Calculated properties

dolomite-type MgCdC₂O₆ (R3̄), (101̄4) face | band alignment in G0W0 (on r²SCAN's bands) | ionisation energy by G0W0 at the most stable face: 9.04 eV | electron affinity by G0W0 at the most stable face: 2.01 eV
thallium(I) fluoride (Pm3̄m), (110) face | band alignment in G0W0 (on r²SCAN's bands) (remark: a learned potential puts a cut that couldn't be used 0.12 J/m² lower; the crystal distorts in a learned potential) | ionisation energy by G0W0 at the most stable face: 6.24 eV | electron affinity by G0W0: 3.56 eV
ScAl3N4 (Amm2), (100) surface | band alignment in G0W0 (on r²SCAN's bands) | ionisation energy by G0W0 at the most stable face: 6.35 eV | electron affinity by G0W0 at the most stable face: 1.78 eV
olivine ScLiGeO₄, (010) face | band alignment in G0W0 (on r²SCAN's bands) (remark: about 0.7 eV less on a face of like energy) | ionisation energy by G0W0 at the most stable face: 8.77 eV | electron affinity by G0W0 at the most stable face: 1.83 eV